First-principles data

formula; method; remark; result
P2/c MgWO4(010) on Pnma SrCaSi(100); r2SCAN+rVV10; -; "work of interfacial separation 0.93 J/m^2; shortest interatomic distance across the interface 2.39 Å; interface dipole barrier 1.02 eV"
NiB(111)/W2C(111) stack; r2SCAN+rVV10; -; "work of interfacial separation 4.11 J/m^2; shortest interatomic distance across the interface 1.86 Å; work function difference (NiB minus W2C) 0.92 eV"
Co2MnGa(110)/NiAl(110) stack; r2SCAN+rVV10; -; "work of interfacial separation 4.45 J/m^2; shortest interatomic distance across the interface 2.41 Å; work function difference (Co2MnGa minus NiAl) -0.11 eV"
Cmcm YSi(111) on R-3m NaYS2(10-14); r2SCAN+rVV10; this method failed a lab check: work of separation; work of interfacial separation 0.73 J/m^2
Pm-3m YMg(110) on C2/m As2Te3(201); r2SCAN+rVV10; this method failed a lab check: work of separation; work of interfacial separation 2.12 J/m^2
PdCoO2(0001)/Zr(0001) stack; r2SCAN+rVV10; -; "work of interfacial separation 6.00 J/m^2; shortest interatomic distance across the interface 2.47 Å; work function difference (PdCoO2 minus Zr) 0.18 eV"
F-43m BeS(110) on Pm-3m KZnF3(110); r2SCAN+rVV10; -; "work of interfacial separation 1.30 J/m^2; shortest interatomic distance across the interface 1.52 Å; interface dipole barrier 0.66 eV"
Ir(001) on Nb2O5(100) (B-type pentoxide structure); r2SCAN+rVV10; this method failed a lab check: a work of adhesion's change between two substrates; "work of separation (WoS) 1.80 J/m^2; effective work of adhesion min(W_sep, 2γ_metal) 1.80 J/m^2; θ_c 120 °"